Task: estimate the SCAN+rVV10 result for neutral Sc on the Sb site in Sc4SbS3 (P63/mmc, hexagonal) (48-atom supercell, referenced to the pure elements) (remark: doubtful: it includes the strain energy of another functional's geometry).
Answer: formation energy E_f 3.09 eV

Task: estimate the HSE result for a neutral Ca interstitial in CaTi2Ir3 (P4/mmm) (54-atom cell, from the pure elements) (remark: doubtful: it includes the strain energy of another functional's geometry).
Answer: formation energy E_f 5.84 eV

Q: What does HSE give for the neutral Cu vacancy in W2RuCuAl4 intermetallic (Pmm2, orthorhombic) (32-atom supercell, referenced to the pure elements) (remark: doubtful: it includes the strain energy of another functional's geometry)?
A: The formation energy E_f is 1.32 eV.

Task: estimate the PET-OMat-S (machine-learned potential) result for the neutral Mg vacancy (site 1 of 2) in Mg2CdZn3O6 (magnesium cadmium zinc oxide) (Pm, monoclinic) (24-atom supercell, referenced to the pure elements).
Answer: formation energy E_f 7.90 eV

Task: estimate the GGA-PBEsol result for a neutral Pt-on-Ca antisite in CaPt4Al6 (P-6m2) (66-atom cell, from the pure elements).
Answer: formation energy E_f 2.93 eV

Task: estimate the HSE result for the neutral Cl vacancy (site 3 of 3) in CuFeCl3Br (P1, triclinic) (24-atom supercell, referenced to the pure elements) (remark: doubtful: it includes the strain energy of another functional's geometry).
Answer: formation energy E_f 1.71 eV

Q: What does PET-OMat-S (machine-learned potential) give for a neutral B interstitial defect in Sc4BiTe2Se (P2/m, monoclinic) (32-atom supercell, referenced to the pure elements)?
A: The formation energy E_f is 2.01 eV.

Task: estimate the GGA-PBEsol result for neutral Al on the Zn site in Mg2Zn3Al intermetallic (R-3m, rhombohedral) (24-atom supercell, referenced to the pure elements).
Answer: formation energy E_f 0.26 eV

Q: What does GGA-PBEsol give for the neutral Mo vacancy (site 2 of 3) in V4Mo5 intermetallic (C2/m, monoclinic) (V-rich limit, 36-atom supercell)?
A: The formation energy E_f is 3.71 eV.

Task: estimate the PET-OMat-S (machine-learned potential) result for a neutral Ti-on-Au antisite in TiAu2Sn (P4/mmm) (32-atom cell, from the pure elements).
Answer: formation energy E_f -0.25 eV

Task: estimate the rev-vdW-DF2 result for a neutral Pt vacancy in PtAs (P-3m1) (36-atom cell, As-rich) (remark: doubtful: it includes the strain energy of another functional's geometry).
Answer: formation energy E_f 1.56 eV

Task: estimate the r²SCAN+SOC result for the neutral K vacancy in KRuO3 (potassium ruthenium oxide) (R-3, rhombohedral) (70-atom supercell, referenced to the pure elements) (remark: doubtful: it includes the strain energy of another functional's geometry).
Answer: formation energy E_f 2.41 eV

Task: estimate the PET-OMAD-S (machine-learned potential) result for neutral In on the Sb site in In3SbSe2 (I4/mmm, tetragonal) (30-atom supercell, referenced to the pure elements).
Answer: formation energy E_f 0.35 eV

Task: estimate the PET-MAD-S 1.6 (machine-learned potential) result for the neutral Ge vacancy in ScNbGe (scandium niobium germanide) (I4/mmm, tetragonal) (30-atom supercell, referenced to the pure elements).
Answer: formation energy E_f 3.61 eV

Q: What does r²SCAN+D3(BJ)-ATM give for the neutral Se vacancy (site 1 of 5) in HfPt4Se10 (hafnium platinum selenide) (P-3m1, trigonal) (45-atom supercell, referenced to the pure elements)?
A: The formation energy E_f is 2.13 eV.

Task: estimate the optPBE-vdW result for a neutral H interstitial defect in Hf2Ge (hafnium germanide) (P-62m, hexagonal) (Ge-rich limit, 27-atom supercell) (remark: doubtful: it includes the strain energy of another functional's geometry).
Answer: formation energy E_f -0.49 eV